First-principles data

gaseous Sb(SiMe3)3⁺, doublet, cation of: tris(trimethylsilyl)antimony
functional: ωB97X-D3(BJ)
Hirshfeld charge on Sb: 0.18 e
Hirshfeld charge on each trimethylsilyl ligand: 0.27 e
Hirshfeld spin on Sb: 0.77
Hirshfeld spin population on each trimethylsilyl ligand: 0.08

gaseous SbHBr2⁻, doublet, anion of: dibromohydridoantimony
functional: ωB97X-D3(BJ)
Hirshfeld charge on Sb: 0.06 e
Hirshfeld charge on H: -0.07 e
Hirshfeld charge on each Br atom: -0.49 e
Hirshfeld spin on Sb: 0.86
Hirshfeld spin on H: 0.02
unpaired spin population on each bromine from Hirshfeld analysis: 0.06

gaseous SbO2⁺, triplet, cation of: antimony dioxide
functional: ωB97X-D3(BJ)
remark: a ground state's spin is unsure
Hirshfeld charge on Sb: 1.11 e
Hirshfeld charge on each O atom: -0.06 e
Hirshfeld spin on Sb: 0.03
unpaired spin population on each oxygen from Hirshfeld analysis: 0.98

gaseous Sb(vinyl)Cl2⁻, doublet, anion of: dichloro(vinyl)antimony
functional: ωB97X-D3(BJ)
Hirshfeld charge on Sb: 0.17 e
Hirshfeld charge on the vinyl group: -0.26 e
lowest Cl Hirshfeld atomic charge: -0.47 e
maximum Hirshfeld atomic charge q<sub>max</sub>(Cl): -0.43 e
Hirshfeld spin on Sb: 0.79
Hirshfeld α − β electron population of the CH=CH₂ ligand: 0.11